We ran DFT (r2SCAN) on an O atom (bonded to 2 In and 1 Ga at 1.80 to 2.16 Å) in a-InGaZnO$_4$ obtained at a quenching rate of 3 K ps⁻¹ (undefected host, quenched structure no. 7) (remark: such values missed their lab check; a learned potential made the glass) and found that its quadrupole coupling C_Q of ¹⁷O is 5.17 MHz and its field-gradient asymmetry η is 0.31.